Q: What does r2SCAN+SOC give for CaMnF6 [R-3]?
A: The largest spin moment on one atom is 2.767 μB and the largest orbital moment on one atom, in size is 0.018 μB.

Task: estimate the AK13 result for SrMnIn3 [Pm-3m].
Answer: largest spin moment on one atom 3.204 μB

Task: estimate the DFT (r2SCAN) result for VBO3 [R-3] (remark: not the ground state).
Answer: largest spin moment on one atom 1.833 μB

Task: estimate the r2SCAN+rVV10 result for KCr2F7 [Cmmm] (on the lattice of KTi2F7).
Answer: largest spin moment on one atom 2.531 μB

Q: What does hybrid DFT (HSE06) give for Mn2Ge4SeTe5 [C2/m] (remark: not the ground state)?
A: The largest spin moment on one atom is 4.471 μB.

Q: What does AK13 give for Ca2MnSbO6 [C2/m] (+2.4% shear strain between [001] and [010]) (remark: not the ground state)?
A: The largest spin moment on one atom is 3.794 μB.

Q: What does DFT-LDA give for Ag2MnSiS4 [I-42m] (spins parallel)?
A: The largest spin moment on one atom is 4.291 μB.

Q: What does HSEsol give for Fe2TeS6 [P42/mnm]?
A: The largest spin moment on one atom is 3.020 μB.